{"formula": "LuCdIn2", "sg": "P4/mmm", "case": "element: Cd", "xc": "r2SCAN, harmonic", "1D u_rms(Cd) at 298 K (r2SCAN) [Å]": 0.105}